crystal & case & functional & remark & result \\
\hline
α-cristobalite SiO2(101) with 4.9 single silanols per nm² & gain peak (mostly the bend of OH bonded to Hf and Si) in the infrared difference spectrum (after less before, reacting groups only, field normal to the surface, 20 cm-1 line width) of the step Al-O-H* + HfCl4 → Al-O-HfCl3* + HCl (earlier: AlMe3 monomer binds at O-H and loses Me as CH4, then H2O replaces the grafted group's Me with OH, releasing CH4 (twice)), 1.6 nm² cell & r2SCAN+rVV10 & such values missed their lab check in r2SCAN+rVV10; the product may have lower forms & harmonic wavenumber 1171 cm-1 \\
hydroxylated m-HfO$_{2}$($\bar{1}$11) with terminal and bridging OH coverages of 2.3 and 2.3 nm⁻² & Si atom (in C3H9Si; bonded to 3 C, and to O of the surface) of reacted SiMe3F (split into C3H9Si (on O) and F (on Hf)), surface coverage 0.76 nm⁻² & HSE06 ΔSCF on r2SCAN+rVV10 geometries & its lab check passed, but had no case like this; other products may be lower & core-level Si 2p3/2 binding energy (from the vacuum level of the adsorbate-free surface, calibrated to one measured line) 106.50 eV \\